EuRh2Ge2 (I4/mmm): calculated and measured properties

Lattice constant a: calculated: GGA-PBEsol 4.123 Å | measured: 4.164 Å (CeAl2Ga2 type)
Lattice constant c: calculated: GGA-PBEsol 10.46 Å | measured: 10.601 Å (CeAl2Ga2 type)